Calculated properties

PET-OMat-S (machine-learned potential) run on GaNiPdSc (space group P63mc) (remark: without LO-TO splitting) finished: highest Γ-point phonon frequency = 224 cm^-1
PET-MAD-S 1.6+D3(BJ) (machine-learned potential) run on W4Te3Se5 (space group Cm) finished: B0 = 41 GPa
DFT (PBEsol) run on Pt8GaGe2 (space group Immm) finished: formation energy from the elements = -0.35 eV/atom
r2SCAN meta-GGA run on SbGa3Se4Te2 (space group Cm), +0.8% uniaxial strain along [100] finished: strain-induced change in total energy = 0.226 meV atom⁻¹, uniaxial stress (tension positive) = 0.362 GPa
DD-RSH-CAM run on C31H27NO (space group P1), +1.2% biaxial strain in the (100) plane finished: calculated lowest direct band-gap energy E_dir = 4.355 eV
r2SCAN meta-GGA run on GaInSbAs (space group Cm) finished: calculated band gap Eg = 0.00 eV
r2SCAN meta-GGA run on CoFeC (space group P2/m), magnetic configuration: parallel finished: calculated band gap Eg = 0.00 eV
r2SCAN meta-GGA run on Al7Pd2Y3 (space group R-3m), +2% axial strain along [0001] at fixed cross-section finished: mean nearest-neighbor separation = 2.764 angstrom, minimum first-shell coordination distance d_min of Pd = 2.590 angstrom, maximum distance from Pd to its first-shell neighbors = 2.650 angstrom